DFT results

Q: What does DFT-PBE give for TiTa2NbC4 (space group #10) (+1.5% biaxial strain parallel to (001))?
A: The density of states within about 0.2 eV of the Fermi energy is 0.351 states/eV per atom.

Q: What does DFT-PBE give for PbCdH4 (space group #123)?
A: The density of states within about 0.2 eV of the Fermi energy is 0.116 states/eV per atom.

Q: What does DFT-PBE give for MoNiSi2 (space group #4)?
A: The density of states within about 0.2 eV of the Fermi energy is 0.395 states/eV per atom.

Task: estimate the LAK result for AgCuAu (space group #107) (under an applied pressure of 16 GPa).
Answer: density of states within about 0.2 eV of the Fermi energy 0.249 states/eV per atom and average Fermi velocity 11.21 10⁵ m/s